Calculated properties

diamond cubic Si in Fd-3m, Fe on Si's site, charge +1, spin 3/2, about Cs symmetry, nucleus: Si with 4 Si at 2.36 to 2.38 Å, 3.8 Å from the atom with the most spin, mean of 2 alike
functional: DD-PBE0 on HSE06 geometries
remark: not fully relaxed; may be spin-contaminated; not a gapped ground state in this method; sensitive to the k-mesh
Voronoi atomic spin population ρ: -0.001 electrons

4H-silicon carbide in No. 186, Si monovacancy paired with F replacing C, 4H polytype, charge 0, spin 1/2, on the hexagonal site of C and the quasi-cubic site of Si, about C1 symmetry, nucleus: Si with 4 C at 1.83 to 1.90 Å, 1.83 Å from the atom with the most spin, the 3rd highest in isotropic coupling's size of 3 such
functional: DD-PBE0 on HSE06 geometries
Voronoi atomic spin population ρ: 0.014 electrons

Si₂N₂O (disilicon dinitride oxide) in No. 36, silicon–nitrogen divacancy, charge +1, spin 1, about C1 symmetry, nucleus: Si with 1 O at 1.61 Å and 3 N at 1.70 to 1.95 Å, 6.61 Å from the atom with the most spin
functional: r2SCAN on HSE06 geometries
Voronoi atomic spin population ρ: 0.011 electrons

β-silicon nitride in No. 176, H interstitial paired with Ti replacing Si, charge 0, spin 1/2, about Cs symmetry, nucleus: Ti with 5 N at 1.91 to 2.54 Å and 1 H at 2.32 Å, part of the defect and with the most spin
functional: DD-PBE0 on HSE06 geometries
Voronoi atomic spin population ρ: 0.860 electrons

monoclinic hafnium oxide, W replacing Hf, charge 0, spin 1, about C1 symmetry, nucleus: W with 7 O at 2.02 to 2.19 Å, part of the defect and with the most spin
functional: PBEsol on HSE06 geometries
Voronoi atomic spin population ρ: 1.381 electrons

α-quartz silica in No. 154, Cu interstitial paired with Al replacing Si, charge -1, spin 1/2, about C2 symmetry, nucleus: Si with 4 O at 1.65 to 1.72 Å and 1 Cu at 2.30 Å, 2.3 Å from the atom with the most spin
functional: PBEsol on HSE06 geometries
remark: this charge is never the stable one
Voronoi atomic spin population ρ: 0.185 electrons

ordered Hf₀.₅Zr₀.₅O₂ in No. 7, Ti replacing Hf, polar orthorhombic phase, Hf and Zr in alternate (001) planes, charge +1, spin 1/2, about C1 symmetry, nucleus: Ti with 7 O at 1.89 to 2.30 Å, part of the defect, 2.14 Å from the atom with the most spin
functional: r2SCAN on HSE06 geometries
remark: a lower, rearranged state exists
Voronoi atomic spin population ρ: -0.033 electrons

bixbyite yttrium oxide, O monovacancy, charge +1, spin 1/2, about C1 symmetry, nucleus: Y with 5 O at 2.21 to 2.31 Å, with the most spin
functional: DD-PBE0 on HSE06 geometries
Voronoi atomic spin population ρ: 0.219 electrons

zinc-blende Si₀.₅Ge₀.₅, Cu replacing Si, an ordered alloy, charge -2, spin 1/2, about Cs symmetry, nucleus: Cu with 4 Ge at 2.32 to 2.36 Å, part of the defect, 2.36 Å from the atom with the most spin
functional: r2SCAN on HSE06 geometries
Voronoi atomic spin population ρ: 0.204 electrons

HfSiO4 in I41/amd, vacancy of O next to a vacancy of O, charge -3, spin 1/2, about C1 symmetry, nucleus: Hf with 6 O at 2.11 to 2.68 Å and 1 Hf at 3.06 Å, 3.06 Å from the atom with the most spin
functional: r2SCAN on HSE06 geometries
Voronoi atomic spin population ρ: 0.212 electrons

InGaZnO₄ (IGZO) in No. 10, Ag replacing Ga, Ga and Zn ordered in rows, charge -1, spin 1/2, about Cs symmetry, nucleus: O with 1 Ga at 1.90 Å, 2 Zn at 2.02 Å and 1 Ag at 2.15 Å, 2.15 Å from the atom with the most spin
functional: r2SCAN on HSE06 geometries
Voronoi atomic spin population ρ: 0.171 electrons

anatase titanium dioxide in No. 141, Cu replacing Ti, charge 0, spin 3/2, about C2v symmetry, nucleus: Cu with 6 O at 1.96 to 2.02 Å, part of the defect and with the most spin
functional: HSE06
remark: a lower, rearranged state exists
Voronoi atomic spin population ρ: 1.093 electrons
site-projected net spin of s character (PAW sphere): -0.008 electrons
PAW-sphere p spin population of the atom: -0.013 electrons
atomic d spin population ρd (PAW sphere): 1.118 electrons

rutile tin dioxide in No. 136, O monovacancy paired with Al replacing Sn, charge +2, spin 1/2, about Cs symmetry, nucleus: Sn with 6 O at 2.04 to 2.10 Å, 4.91 Å from the atom with the most spin, mean of 2 alike
functional: DD-PBE0 on HSE06 geometries
Voronoi atomic spin population ρ: 0.000 electrons